{"compound": "Ce1 I4 Tl1", "space_group": "C2/m, no. 12", "method": "HSE06", "theoretical band gap Eg [eV]": 2.63}
{"compound": "RbCaBrCl2", "space_group": "P4mm", "method": "HSE06", "theoretical band gap Eg [eV]": 5.96}
{"compound": "Rb3KTe2", "space_group": "P-4m2", "method": "HSE06", "theoretical band gap Eg [eV]": 2.72}
{"compound": "Cs2 Li1 P1 S4", "space_group": "Fddd, no. 70", "method": "HSE06", "theoretical band gap Eg [eV]": 3.86}